Simulation summary

We ran r2SCAN+U on Ba4Nb3VO12 (Im-3m) and found that its plasma energy ħω_p is 2.02 eV, its rms Fermi velocity ⟨v_F²⟩^(1/2) is 3.77 ×10⁵ m/s, its figure of merit ρ_0λ is 45.6 ×10⁻¹⁶ Ω m² and its spin polarization P of the electric current is -100 %. When MnPd5Au2 (I4/mmm) is calculated with r²SCAN, the plasma energy ħω_p is 5.11 eV, the rms Fermi velocity ⟨v_F²⟩^(1/2) is 5.02 ×10⁵ m/s, the figure of merit ρ_0λ is 11.2 ×10⁻¹⁶ Ω m², the min. plasma freq. is 4.73 eV, the largest principal plasma frequency is 5.29 eV and the resistivity × MFP along the best axis is 10.1 ×10⁻¹⁶ Ω m². We ran r²SCAN on Ra2AgO3 (Immm) and found that its plasma energy ħω_p is 2.51 eV, its rms Fermi velocity ⟨v_F²⟩^(1/2) is 6.65 ×10⁵ m/s, its figure of merit ρ_0λ is 51.9 ×10⁻¹⁶ Ω m², its min. plasma freq. is 0.12 eV, its largest principal plasma frequency is 4.33 eV and its resistivity × MFP along the best axis is 17.4 ×10⁻¹⁶ Ω m². We ran r²SCAN on ErNiGa (Pnma) and found that its plasma energy ħω_p is 3.62 eV, its rms Fermi velocity ⟨v_F²⟩^(1/2) is 3.99 ×10⁵ m/s, its figure of merit ρ_0λ is 15.8 ×10⁻¹⁶ Ω m², its min. plasma freq. is 2.90 eV, its largest principal plasma frequency is 4.18 eV and its resistivity × MFP along the best axis is 12.3 ×10⁻¹⁶ Ω m².